{"formula": "Fe1 Ni1 Si4", "sg": "R3̄m", "xc": "DFT-PBEsol", "density of states within about 0.2 eV of the Fermi energy [states/eV per atom]": 0.424}
{"formula": "alpha-quartz SiO2", "sg": "P3221", "case": "-3.6% uniaxial strain along [0001]", "xc": "DFT-PBE", "calculated VBM–CBM gap [eV]": 5.70, "experimental value": "unstrained SiO2 (quartz, P3121): band gap = 9.0 eV (approximate)"}